First-principles data

Within transition-state theory on rev-vdW-DF2//r2SCAN+rVV10 (no better than guessing on published processes), the initial uptake of tricarbonyl(trimethylenemethane)ruthenium after the inhibitor 3-hexyne (100 Pa; a full layer wherever it stays) on bare Ru(0001) vs. a-TiO2 (4.1 OH/nm²) (precursor pressure at the surface 10 Pa) (remark: this method missed its lab check on sticking probabilities; first steps on ideal surfaces, not a film's selectivity; one patch of a glass that a learned potential made; the limits are for a further step that takes 1 s or no time; this approach missed its lab check on selectivity; uptake on Ru(0001) is rough; uptake on TiO2 is rough) is found to have a lower limit of log10 of the uptake-rate ratio Ru(0001)/TiO2 at 350 °C of -10.5 and an upper bound on log10 of the uptake-rate ratio, Ru(0001) to TiO2, at 350 °C of -8.0.

Within ωB97M-V/SMD//B3LYP-D4 with no outer waters, the C4H6NO4⁻ anion in water (singlet, protonated at amine N; ligand, in any protonation state: L-aspartate) is found to have an IAO partial charge of the most negatively charged donor atom of -0.75 e and an intrinsic atomic orbital (IAO) charge of the most positive hydrogen of 0.375 e.

an isolated pair of neutral Be and Hf atoms (lowest electronic state found, head-on collision, by centre-of-mass energy) was studied in scalar-relativistic Hartree-Fock (remark: not checked against measurements), where its minimum internuclear distance at a collision energy of 300 eV equals 0.576 angstrom, its minimum internuclear distance at a collision energy of 1000 eV equals 0.3832 angstrom and its minimum internuclear distance at a collision energy of 3000 eV equals 0.245 angstrom.

Within r2SCAN meta-GGA, a Ga atom (neighbours O at 1.82, 1.87, 1.90, 2.01 and 2.12 Å; nearest metal Zn at 2.84 Å) in amorphous In-Ga-Zn-O (In:Ga:Zn = 3:1:2) (pristine structure from quench run 1) (remark: not checked against measurements; a learned potential made the glass) is found to have an initial-state ΔBE(Ga 1s) vs. the Ga mean in the defect-free film of 0.00 eV.

gaseous PClBr2 (name: dibromochlorophosphine) was studied in CCSD(T)//ωB97X-D3(BJ), where its vertical IE equals 10.03 eV.

Within rev-vdW-DF2 on r2SCAN+rVV10 geometries, the reaction Si-O + NH3 → Si-NH2 + H-O of one molecule with one Si-O bond in silicon oxycarbide (amorphous, 9 at% C, 0 at% H, model formula Si42C10O64) (mean of representative bonds, n = 3) (remark: barely checked against measurements; the glass is a bond-switching model; probably about 0.2 eV too low, to judge by coupled cluster on molecules; at some sites the attacked bond doesn't fully break; at some sites it includes the molecule's move from another atom, where it may react more easily) is found to have a reaction barrier measured from the molecule's most stable state beside the bond of 2.02 eV.

An O atom (bonded to 2 In and 1 Ga at 1.87 to 2.17 Å) in amorphous In-Ga-Zn-O (In:Ga:Zn = 1:1:4) (pristine structure from quench run 1) was studied in r2SCAN with semicore states (remark: such values missed their lab check; a learned potential made the glass), where its ¹⁷O QCC (C_Q) equals 3.84 MHz.

Ni_{Mg} in B1 magnesia (q = +2, without phonon-carrier scattering) was studied in HSE06 (partly with r2SCAN force constants) + T-matrix and Boltzmann transport (remark: the same calculation in r2SCAN missed its lab check on dopants that give free carriers; the defect's scattering is probably a little low), where its κ_L at 300 K with 1 × 10¹⁷ defects/cm³ equals 54.8 W m-1 K-1, its κ_L at 300 K with 1 × 10¹⁸ defects/cm³ equals 54.7 W m-1 K-1, its lattice thermal conductivity κ_l (300 K, 1e19 defects/cm³) equals 53.4 W m-1 K-1, its phonon thermal conductivity at 300 K and a defect density of 1 × 10²⁰ cm⁻³ equals 45.2 W m-1 K-1 and its lattice part of the thermal conductivity at 300 K with 1 × 10²¹ defects per cm³ equals 26.4 W m-1 K-1.

Within rev-vdW-DF2, the reaction Me-amd* + O* → CH3NC(CH2)NCH3* + OH* on Ru(10-11) (Me-amd: N,N'-dimethylacetamidinate) (remark: this method missed its lab check; the barrier may be too low, as DFT didn't follow the whole path) is found to have an activation energy relative to the separately adsorbed reactants of 1.31 eV.

the Ti(CH3)Cl3 + H → TiCl3 + CH4 reaction with all species adsorbed on N/Ti-terminated TiN(100) was studied in r2SCAN+rVV10//rev-vdW-DF2 (remark: the same calculation in rev-vdW-DF2 missed its lab check), where its activation energy relative to the separately adsorbed reactants equals 0.62 eV.

Within ωB97M-V with measured sublimation enthalpies, the reaction IrCp(CO)2(g) + 1/2 HCHO(g) → Ir(s) + CpH(g) + 5/2 CO(g) (remark: this method missed its lab check) is found to have a ΔH_r at 298 K of 0.72 eV.

The reaction O-H* + MoO2Cl2 → O-MoO2Cl* + HCl at a full inhibitor layer of acetylacetone (enol) (bound by Hacac + OH* → C5H7O2* + H2O; 3.0 per nm²) on hydroxylated m-ZrO2(-111), bridging OH coverage 4.5 nm⁻² (10 Pa gas pressure, 1.33 nm² cell) was studied in transition-state theory on r2SCAN+rVV10 (remark: not checked against measurements; with estimated vibrations), where its Arrhenius activation energy of the reaction from the adsorbed state at 400 °C equals 1.15 eV, its log10 of the forward prefactor in s⁻¹ at 400 °C, with the adsorbed state as the initial state equals 13.2, its base-10 logarithm of the unimolecular rate constant from the adsorbed state in s⁻¹ at 400 °C equals 4.6, its log10(k_−1/s⁻¹) for the reverse step at 400 °C equals 5.6, its k_B T² d ln k_des/dT for the gaseous product at 400 °C equals 0.48 eV and its log10 of the frequency factor for desorption of the gaseous product in s⁻¹ at 400 °C equals 15.2.

a ferroelectric Pca2_1 Hf0.5Zr0.5O2(001) film sandwiched between W(110) electrodes under short-circuit conditions (8 cation planes thick, ordered alloy, bcc W strained to fit the film, abrupt single-domain model, polarization counted from cubic fluorite, with Nb in place of all the outermost cations and 1/2 O added for each outermost cation at its top interface) was studied in TASK on r2SCAN+rVV10 geometries (remark: not checked against measurements; such voltages were far off in lab checks, mostly with the wrong sign), where its built-in potential difference at zero D field (electron SBH, top minus bottom) equals -0.11 V.

an isolated Al⁰–Se⁰ atom pair (different orbitals for different spins, lowest state found) was studied in scalar-relativistic r2SCAN, where its ⟨S^2⟩ at 0.5 Å separation equals 0.75, its ⟨S^2⟩ at 0.7 Å separation equals 0.76, its ⟨S^2⟩ at 0.8 Å separation equals 0.76, its ⟨S^2⟩ at 0.9 Å separation equals 0.76, its ⟨S^2⟩ at 1 Å separation equals 0.76 and its ⟨S^2⟩ at 1.1 Å separation equals 0.76.

Within ωB97M-V//ωB97X-D3(BJ), the gas-phase dissociative electron attachment e⁻ + Co(EtCp) → Co⁻ + EtCp (remark: not checked against measurements; unsure, as CCSD(T) disagrees) is found to have a thermochemical threshold at 0 K of 1.95 eV.

rutile TiO2 with 2 Al for Ti and 1 O vacancy in 8 formula units (lowest arrangement found, (101) film at -1% biaxial strain, space group P1, the ideal rutile cell's axes) was studied in r2SCAN+rVV10 (remark: this method missed its lab check; r2SCAN+rVV10 missed a lab check of how strain shifts anatase's soft mode; undoped rutile TiO2 comes out much too soft), where its wavenumber of the soft transverse optical phonon polarised along a equals 278 1/cm, its soft-mode frequency ω_s in the b direction equals 278 1/cm, its soft-mode frequency along the c axis equals 157 1/cm, its soft-mode fraction of the ionic dielectric constant along a equals 0.16, its Δε_soft/ε_ion along b equals 0.12 and its soft-mode fraction of the ionic dielectric constant along c equals 0.52.

the gas-phase dissociation OsS3⁻ → OsS2⁻ + S was studied in ωB97M-V//ωB97X-D3(BJ) (remark: not checked against measurements; includes a large, rough spin-orbit shift), where its energy of dissociation at 0 K equals 4.35 eV.

Within transition-state theory on rev-vdW-DF2//r2SCAN+rVV10, MoCl5 adsorbed on a full inhibitor layer of butanoic acid (bound by nPrCOOH + NH2* → C4H7O2* + NH3; 4.3 per nm²) on amorphous Si3N4 with 4.3 NH2 and 4.3 NH per nm² (1.16 nm² cell) (remark: not checked against measurements; its electronic state is in doubt; one patch of a glass that a learned potential made; the slab has a lower form; with estimated vibrations) is found to have a log10(k_des/s⁻¹) for molecular desorption at 250 °C of 12.1.

the gas-phase dissociative electron attachment e⁻ + OEt → C2H5⁻ + O (parent molecule: ethoxyl radical) was studied in B2GP-PLYP-D3(BJ)//ωB97X-D3(BJ) (remark: not checked against measurements; a structure keeps a stray imaginary mode), where its thermochemical threshold at 0 K equals 4.17 eV.

Within r2SCAN+rVV10, Sn-substituted ZrO2 (monoclinic, P21/c) with a Sn cation fraction of 37.5% (stress-free, Zr20Sn12O64 SQS supercell, one configuration) (remark: the monoclinic phase is strongly distorted) is found to have an average effective coordination number of Sn of 5.9, a mean bond length of tin atoms of 2.071 angstrom, an average effective coordination number of Zr of 6.0, a mean bond length of zirconium atoms of 2.113 angstrom, an average effective coordination number of O of 3.0 and a mean bond length of oxygen atoms of 2.101 angstrom.

Within r2SCAN+rVV10, an isolated slab with 12 metal-atom layers built from bulk P21/c Hf0.5Zr0.5O2 in the (001) orientation (Hf planes alternating with Zr planes, no capping or adsorbates) (remark: not checked against measurements) is found to have an average cation Bader charge in cation layer 7 (counted from the surface with the higher vacuum level) of 2.66 e, an average cation Bader charge in cation layer 8 (counted from the surface with the higher vacuum level) of 2.66 e, an average cation Bader charge in cation layer 9 (counted from the surface with the higher vacuum level) of 2.66 e, an average cation Bader charge in cation layer 10 (counted from the surface with the higher vacuum level) of 2.66 e, an average cation Bader charge in cation layer 11 (counted from the surface with the higher vacuum level) of 2.66 e and an average cation Bader charge in cation layer 12 (counted from the surface with the higher vacuum level) of 2.59 e.

Within DFT (PBEsol), the step along [011] on the Al-terminated (100) surface of nickel monoaluminide in Pm-3m (unreconstructed, one layer high, from the vicinal (3 -1 1) surface with terraces 6.1 Å wide, second lowest-energy edge termination in PBEsol at midway chemical potentials, whose least coordinated atom is Al with 6 neighbours, stoichiometric, for the Al atom with 9 neighbours within 2.98 Å) is found to have an outward displacement from the bulk position normal to the vicinal surface of -0.04 angstrom and a mean bond-length relaxation (d − d_bulk)/d_bulk of -0.1 %.

Within DFT (PBEsol), the A-type step on the (111) surface of cobalt disilicide (fluorite-type, stepped (113) surface, no reconstruction, full Si-Co-Si terrace termination, terrace width = 5.4 Å, step height = 1 layer, minimum-energy edge (PBEsol, mid-range μ), CN_min = 5 (Si), Si excess = 1 per period vs bulk + terraces, values for Co with CN = 7 (r_cut = 2.76 Å)) is found to have an outward displacement from the bulk position normal to the vicinal surface of 0.03 angstrom, a mean bond-length relaxation (d − d_bulk)/d_bulk of -0.9 % and a centre of the occupied d band (ε_d − E_F) of -2.38 eV.

P on N's site next to interstitial H in wurtzite GaN in P63mc (charge -1, Cs symmetry, local vibrational mode: the 3rd highest of 3) was studied in r2SCAN meta-GGA, where its kinetic energy distribution (KED) fraction for the H atom in the defect equals 0.94 and its vibration angle of the defect's H atom with respect to the c-axis equals 18 degrees.

Within DFT-LDA, wurtzite AlN alloyed with Sc at 41.7% of the cation sites ((0001) film, equibiaxial strain -1%, one SQS realization (Al28Sc20N48), lowest unconstrained path found for polarization switching in 48 f.u.) (remark: not checked against measurements) is found to have a ferroelectric switching barrier of 58.8 meV per formula unit.

P→Al substitution (P in place of Al) at the Σ3 (111)[1-10] symmetric tilt GB in CsCl-structure RuAl (most energetically favourable site, 1 impurity atom per 0.62 nm²) was studied in r2SCAN meta-GGA, where its distance from the P solute to the nearest Ru atom equals 2.32 angstrom, its distance from the P solute to the nearest Al atom equals 3.02 angstrom, its Bader partial charge of the P impurity atom equals -0.28 e and its phosphorus solute atomic volume from Voronoi analysis equals 13.3 Å3.

Within B2GP-PLYP-D3(BJ)//ωB97X-D3(BJ), electron-impact cracking of Sn(OH)4 gas to Sn(OH)3⁺ + OH + 2e⁻ (remark: not checked against measurements) is found to have a thermochemical threshold at 0 K of 11.78 eV.

Within LAK, Mg2Ni3Si in R-3m (r2SCAN structure) is found to have a ballistic conductance per unit area across the (0001) plane of 0.687 ×10¹⁵ S/m², a ballistic conductance per unit area across the (10-10) plane of 0.347 ×10¹⁵ S/m², a ballistic conductance per unit area across the (11-20) plane of 0.339 ×10¹⁵ S/m² and a ballistic conductance per unit area across the (10-11) plane of 0.365 ×10¹⁵ S/m².

The band of the bend of NH bonded to Hf and Si (one mode per cell) at the reacting site after the step N-H* + HfCl4 → N-HfCl3* + HCl on α-cristobalite SiO2(101) at a coverage of 4.9 NH2 nm⁻² (cell area 1.6 nm²) was studied in rev-vdW-DF2 (remark: not checked against measurements; one of several forms of this termination; the product may have lower forms), where its I_IR per cell (E ⊥ surface) equals 86 km/mol.

B_{Al} in ordered Ga0.125Al0.875N in Cm (atomically ordered alloy, substitution at the 4b Wyckoff site, 4 neighbouring N atoms, average site–N distance 1.89 Å) was studied in HSE06 hybrid DFT (remark: a charge may not be stable), where its highest thermodynamically stable charge state equals 2 e and its lowest charge state that is stable equals 0.00 e.

Within HSE06 ΔSCF on r2SCAN+rVV10 geometries, an N atom (bonded to 2 C and Si, and to Al of the surface) of intact adsorbed SiMe3(NMe2) on a-Al2O3 with F coverage of 7.2 nm⁻² (θ = 0.90 nm⁻²) (remark: not checked against measurements; one small patch, and a learned potential made the glass; the surface is metastable, as it has a lower form; a bond of the surface opens) is found to have a binding-energy offset of the N 1s XPS peak from that of N bonded to 2 C and one Si in gas-phase N-(trimethylsilyl)dimethylamine of 2.48 eV.

gaseous Zr(NH2)(NMe2) (name: amido(dimethylamido)zirconium) was studied in B2GP-PLYP-D3(BJ)//ωB97X-D3(BJ) (remark: not checked against measurements; a ground state's spin is unsure; spin-contaminated), where its E(neutral) − E(anion) with both at the neutral equilibrium geometry equals 0.29 eV and its adiabatic electron affinity E_ea equals 0.44 eV.